First-principles data

We ran r²SCAN on a vacancy of O next to interstitial H in tetragonal SrTiO3 (I4/mcm) (charge +1, on the O site with 2 Ti at 1.96 Å and 4 Sr at 2.67 to 2.85 Å) (remark: the H fills the vacancy) and found that its Bader charge of Sr (one atom 4.8 Å from the defect's centre) is 1.63 e and its Bader charge of O (mean over 2 atoms 5.5 Å from the defect's centre) is -1.29 e. When a Ge–Sr defect pair (Ge_Zr–Sr_Zr) in monoclinic zirconium(IV) oxide (charge -2, atom: Sr with 7 O at 2.30 to 2.54 Å, part of the defect) is calculated with r²SCAN, the Bader charge of Sr (ground state) is 1.59 e.